Simulation summary

compound, space group, functional, remark, E_f [eV per atom]
AlGaInSb3, Amm2, hybrid DFT (HSE06), doubtful: it includes the strain energy of another functional's geometry, 0.0
SnPbPo2, R-3m, PET-MAD-S 1.6 (machine-learned potential), -, -0.2
AgPd3Te, P21/m, PET-OMat-S (machine-learned potential), -, -0.2
Tl2InN3O6, C2, vdW-DF, -, -0.6
RhPtNi2Ge2, P4mm, TM, doubtful: it includes the strain energy of another functional's geometry, -0.5
AuYSrSe3, Cmcm, PET-OMat-S (machine-learned potential), -, -1.5
InZn3Ag3, P63/m, hybrid DFT (HSE06), doubtful: it includes the strain energy of another functional's geometry, 0.0
Ag2ClBr, I-42d, MS2, doubtful: it includes the strain energy of another functional's geometry, -0.3